DFT results

Q: What does DFT (r2SCAN) give for Li₃AuGa₂ (I4₁/amd)?
A: The interband ε2 at 3 eV is 4.5 and the interband ε2 at 5 eV is 7.3.